formula & symmetry & case & theory & remark & result \\
\hline
AgY$_{5}$Zn$_{2}$ & No. 69 & Zn$_{Ag}^{×}$ defect, 32-site supercell & HSE06 & - & mean density of states in a window of roughly ±0.4 eV centred on E$_{F}$ 0.812 states/eV per atom \\
CoNi3 & P-6m2 & (11-20) surface, 4.9 Å film & HSE06 & doubtful: the cells may be in different spin or electronic states, so their differences needn't come from the stated change & mean density of states in a window of roughly ±0.2 eV centred on E$_{F}$ 0.284 states/eV per atom; near-E$_{F}$ spin polarization 1.11 %; highest spin moment of any atom 2.177 μ_B \\
AlMgRh$_{2}$ & No. 123 & (110) facet, 4.2 Å thick film & WC & - & E$_{vac}$ − E$_{F}$ 4.3 eV \\
PtSSe & No. 8 & ultrathin sheet, layer number N = 1 & HSE06+D3 & doubtful & E$_{vac}$ − E$_{VBM}$ 6.9 eV \\
MgNi2Si2 & I4/mmm & (100) surface, 5.7 Å film & HSE06 & - & E$_{vac}$ − E$_{F}$ 4.5 eV \\
ZnCdHg2Te4 & Cm & - & PBEsol & - & alloy formation enthalpy from the P3m1 parent compounds CdHgTe$_{2}$ and ZnHgTe$_{2}$ -1.036 meV atom⁻¹ \\
AsCdSbSn & No. 9 & Mg$_{Cd}$ defect, sublattice concentration 1/8 & HISS & - & calculated widest band gap in the vicinity of the Fermi level 0.623 eV; calculated energy gap between occupied and unoccupied states 0.623 eV \\
Fr5Br2I3 & C2/m & - & PBEsol & - & Voigt–Reuss–Hill shear modulus 4.56 GPa; aggregate Young's modulus Y (VRH) 11.96 GPa; Poisson's ratio (Hill) 0.310; longitudinal sound velocity v$_{l}$ (polycrystalline) 1.819 km/s; transverse sound velocity v$_{t}$ of the polycrystalline aggregate 0.954 km/s \\
Ti2Rh5Si & Pbam & neutral Ti vacancy, 32-atom cell, from the pure elements & HSE06 & doubtful: it includes the strain energy of another functional's geometry & formation energy E$_{f}$ 4.5 eV \\
BTe$_{4}$Zr$_{4}$ & No. 12 & (010) facet, 5.6 Å thick film & PET-OMAD-S (machine-learned potential) & - & specific surface energy 1.1 J/m² \\
InLiMgO$_{3}$ & No. 44 & (010) facet, 6.4 Å thick film & HSE06 & - & ⟨d$_{NN}$⟩ 2.114 Å; z$_{max}$ − z$_{min}$ of the slab's atomic positions 4.551 Å; shortest interatomic distance d$_{min}$ 2.057 Å \\
HfN$_{2}$Sc & No. 194 & - & AM05 & - & mean density of states in a window of roughly ±0.4 eV centred on E$_{F}$ 0.273 states/eV per atom \\
Al$_{3}$Si$_{2}$Y$_{2}$ & No. 12 & (100) facet, 5.0 Å thick film & PBEsol & doubtful & E$_{vac}$ − E$_{F}$ 3.7 eV \\
FrKCl2 & R-3m & Ba substituting for K, 1 in 7 & r2SCAN & doubtful: the moment doesn't fit the electron count, so bands are partly filled on this k-mesh & total spin magnetic moment of the cell 0.750 μ_B; highest spin moment of any atom 0.120 μ_B \\
Br$_{6}$CsIn$_{2}$La & No. 146 & V$_{In}^{×}$ defect (site 1 of 2), 30-atom supercell, referenced to the pure elements & LDA & doubtful: it includes the strain energy of another functional's geometry & formation energy E$_{f}$ 1.2 eV \\
Ge$_{4}$Hf$_{3}$NbPt$_{4}$ & No. 6 & - & MACE-MPA-0 (machine-learned potential) & - & ΔH$_{f}$ -0.8 eV/atom \\
IrRu$_{2}$Sc$_{3}$ & - & slab model of the (10$\bar{1}$0) surface, ≈8-Å-thick layer, film plane {211} in the underlying cubic frame, outermost Ir exchanged for Co & HSE06 & - & mean density of states in a window of roughly ±0.2 eV centred on E$_{F}$ 0.353 states/eV per atom; near-E$_{F}$ spin polarization -2.27 %; highest spin moment of any atom 1.734 μ_B \\
BaFeLaO$_{4}$ & No. 107 & - & PBEsol & doubtful & cell volume per atom 14 Å3/atom \\
Co$_{4}$Fe & No. 164 & - & EAM (force field) & - & elastic constant C$_{44}$ 56.54 GPa; Poisson's ratio (Hill) 0.354; longitudinal sound velocity v$_{l}$ (polycrystalline) 5.368 km/s; transverse sound velocity v$_{t}$ of the polycrystalline aggregate 2.549 km/s; θ$_{D}$^el 381.8 K \\
Nb$_{2}$Te$_{3}$ & No. 12 & (010) facet, 3.6 Å thick film & r2SCAN & - & E$_{vac}$ − E$_{CBM}$ 4.5 eV \\
GdLuO$_{3}$ & No. 62 & (001) facet, 8.4 Å thick film & HISS & - & highest spin moment of any atom 6.947 μ_B \\
BCMo$_{2}$Ta & No. 26 & - & PBEsol & - & cell volume per atom 11 Å3/atom \\
Al$_{3}$GaMg$_{2}$O$_{8}$ & No. 166 & - & LDA & - & cell volume per atom 10 Å3/atom \\
CdS$_{3}$SeZn$_{3}$ & No. 25 & V$_{S}^{×}$ defect (site 2 of 3), 32-atom supercell, referenced to the pure elements & r²SCAN+D3(BJ)-ATM & - & formation energy E$_{f}$ 3.2 eV \\